First-principles data

* monoclinic HfO2 [P21/c], C on O's site next to Ta on Hf's site, charge +3, at a 3-fold site of O, C1 symmetry, local vibrational mode: the only one, mainly a stretch of Ta-C: HSE06 at r2SCAN's lattice (remark: its lab check passed, but had no case like this; the structure may be metastable in r2SCAN) harmonic wavenumber 951 cm-1